DFT results

We ran r2SCAN+rVV10 on ZrCl$_3$ (space group P6$_3$/mcm) and found that its site-resolved spin magnetic moment of Zr is 0.10 μ_B.